DFT results

Interstitial Ag in alpha-alumina (net spin 1 μB at charge +2 and 0 μB at charge +1) was studied in HSE06 (remark: the same atoms are lower as another defect; such values missed their lab check), where its emission width at 0 K (electron capture at charge +2) equals 0.78 eV.
monolayer boron phosphide on a polar monolayer of CuInP2Se6 (2×2 on 1×1 cells, the polar layer strained to fit, the polar layer's dipole away from boron phosphide, which lies on its side without the Cu) was studied in rev-vdW-DF2 (remark: not checked against measurements), where its electrostatic potential step (vacuum above minus below) equals -0.192 V.